- layered hexagonal (held flat) AlN with Be on 8.33% of the cation sites and Sn on 8.33% of the cation sites, stress-free, one quasi-random Al40Be4Sn4N48 cell: LDA (remark: not checked against measurements) a 3.271 Å, lattice constant c 4.237 Å